{"compound": "substitutional fluorine impurity (F_O) in amorphous InGaZnO4 prepared by melt quenching at 270 K/ps", "system": "oxygen site, nearest neighbors in the defect-free cell: Ga 1.84 Å, Zn 2.05 Å, In 2.14 Å, Zn 2.18 Å", "method": "r2SCAN", "remark": "a learned potential made the glass; not checked against measurements; one site in one model; in a larger cell the conduction band may take its electrons", "(-/+) CTL below the CBM [eV]": -0.95}